Calculated properties

Calculations on NaTaO2 in P21/m with DFT-r2SCAN yield a bulk modulus of 145 GPa.
Calculations on Nb$_{7}$ZrHgAg$_{7}$O$_{24}$ in R3, rhombohedral with r2SCANh yield a magnetic moment of 0.0 Bohr magnetons per atom.
Calculations on the (21$\bar{3}$0) NiAs-type MgTe surface in P6$_{3}$/mmc, hexagonal with r2SCAN+rVV10 yield a surface formation energy of 0.6 J/m^2.
Calculations on the (11-20) surface of ScZr4Os5 in R-3m with DFT-r2SCAN yield an electron work function of 4.3 eV.
With DFT-r2SCAN, we obtain for PtI$_{2}$ in Pnnm, orthorhombic a G-modulus of 5 GPa and a Young's modulus of elasticity of 13 GPa.
With DFT-r2SCAN, we obtain for the (101) Sn$_{2}$Au$_{2}$TiCa surface in I$\bar{4}$2d, tetragonal a surface formation energy of 1.1 J/m^2.
With DFT-PBEsol, we obtain for the (111) ReTi$_{2}$Si surface in Ama2, orthorhombic a surface formation energy of 2.4 J/m^2.
With r2SCAN+U, we obtain for RhAu$_{2}$FeO$_{4}$ in P2/m, monoclinic a G-modulus of 48 GPa and a Young's modulus of elasticity of 131 GPa.